Calculated properties

formula  system  theory  remark  oxygen-17 quadrupolar coupling C_Q [MHz]  EFG asymmetry parameter η
amorphous In-Ga-Zn oxide (In:Ga:Zn = 2:1:2)  O atom (bonded to 2 In and 1 Zn; 3.57 Å from the defect) at interstitial H (charge -1; as a hydroxyl; nearest metals Zn at 2.6 Å, In at 2.6 Å, In at 2.9 Å, In at 2.9 Å and In at 3.0 Å)  r2SCAN  such values missed their lab check; a learned potential made the glass; it may ionize in a larger cell; metals trap two of the electrons, and in HSE06 such forms are almost never as stable as charge +1  4.41  0.45